{"compound": "H-covered Si(001)-2×1", "system": "band of the bend of H bonded to two Si (the lower in wavenumber of 2 such; one mode per cell) at the reacting site after the step H* + H* → H2(g) (with both atoms from the first of two neighbouring top atoms that aren't dimerised (SiH-H and SiH-H); each site atom also has an outer H), 2.4 nm² cell", "method": "rev-vdW-DF2", "remark": "the product may have lower forms", "harmonic frequency ω [cm⁻¹]": 558}